Simulation summary

Sc11Mg9Rh4 in Cmmm | DFT (r2SCAN) | net spin moment 0.0 μB per atom
Co5Sc2Si2Zn in No. 127 | DFT (r2SCAN) | net spin moment 0.0 μB per atom
CoGa3Ti12 in No. 25 | DFT (r2SCAN) | net spin moment 0.0 μB per atom
C2CaCoO6 in No. 148 | r²SCAN+U | net spin moment 0.0 μB per atom
Cr2RhTe6 in No. 162 | r²SCAN+rVV10 | net spin moment 0.0 μB per atom
FeMg30O32V in No. 123 | r²SCAN+U | net spin moment 0.1 μB per atom
Co2RhS4 in No. 12 | DFT (r2SCAN) | net spin moment 0.0 μB per atom
As4Ca2Ni3Ru in No. 115 | DFT (r2SCAN) | net spin moment 0.1 μB per atom
Fe2IrTi in No. 123 | DFT (r2SCAN) | net spin moment 1.2 μB per atom
La2CoCrO6 in R-3 | r²SCAN+U | net spin moment 0.3 μB per atom
Fe5La2Si4 in No. 69 | DFT (r2SCAN) | net spin moment 0.2 μB per atom
CuSbY2 in No. 38 | DFT (r2SCAN) | net spin moment 0.0 μB per atom
Ga5Ir6Ni in No. 71 | DFT (r2SCAN) | net spin moment 0.1 μB per atom
In2O5V in No. 63 | r²SCAN+U | net spin moment 0.0 μB per atom
AuGa3Sc2 in No. 25 | DFT (r2SCAN) | net spin moment 0.0 μB per atom
BaCuGdSe3 in No. 63 | r²SCAN+rVV10 | net spin moment 0.0 μB per atom
C15 LaRu2 in No. 227 | DFT (r2SCAN) | net spin moment 0.0 μB per atom
CrGaNiO4 in No. 91 | r²SCAN+U | net spin moment 0.0 μB per atom
CoS5Y7 in No. 63 | DFT (r2SCAN) | net spin moment 0.0 μB per atom
CoIn(BO3)2 in R-3 | r²SCAN+U | net spin moment 0.0 μB per atom
weberite CuF7GaNa2 | DFT (r2SCAN) | net spin moment 0.0 μB per atom
La3Rb3Te8U in No. 166 | r²SCAN+rVV10 | net spin moment 0.1 μB per atom
CoMn2Se4 in C2/m | DFT (r2SCAN) | net spin moment 1.3 μB per atom
Cd2K3O6Os in No. 12 | DFT (r2SCAN) | net spin moment 0.0 μB per atom
CuF7TlZr in No. 63 | r²SCAN+U | net spin moment 0.0 μB per atom
S2Ta in No. 194 | r²SCAN+rVV10 | net spin moment 0.2 μB per atom
CoNi3Y2 in No. 166 | DFT (r2SCAN) | net spin moment 0.0 μB per atom
Ca2GdO6Ta in No. 7 | DFT (r2SCAN) | net spin moment 0.7 μB per atom
CaUAs2 in R-3m | r²SCAN+rVV10 | net spin moment 0.0 μB per atom
Li4O6OsTi in No. 5 | DFT (r2SCAN) | net spin moment 0.0 μB per atom
Ba2O5Os in No. 62 | DFT (r2SCAN) | net spin moment 0.0 μB per atom
Br6KRbRe in No. 163 | r²SCAN+rVV10 | net spin moment 0.0 μB per atom